Within ωB97M-V with measured sublimation enthalpies and rev-vdW-DF2's formation energy of the solid, the reaction Sc(N(CH3)2)3(g) + SiH3Cl(g) → ScSi(s) + 3 CH3NCH2(g) + 5/2 H2(g) + HCl(g) (remark: this method missed its lab check) is found to have a ΔHr at 298 K of 2.83 eV.